First-principles data

Crystal	Symmetry	System	Functional	Remark	Result
Ti3VWC5	R3m	P substituting for C (site 4 of 5), 1 in 20	DFT-r2SCAN	-	electronic DOS in a window of about ±0.4 eV centered on the Fermi energy 0.281 states/eV per atom
NaSrBO3	C2/m	-	DFT-PBEsol	-	G_VRH 36.10 GPa; VRH Young's modulus 94.00 GPa; Poisson's ratio (Voigt–Reuss–Hill average) 0.302; longitudinal sound velocity vl (polycrystalline) 5.735 km/s; polycrystalline shear wave velocity 3.054 km/s; Debye temperature from elastic wave velocities 442.3 K
SnSSe	C2	point defect Vac(Sn)^×, 36-atom simulation cell, with respect to the elemental phases	DFT-r2SCAN	doubtful: it includes the strain energy of another functional's geometry	formation energy 2.62 eV
Cs2KCrBr6(110)	Fm-3m	11.8 Å thick film	DFT-HSE06	-	VBM depth below vacuum 6.64 eV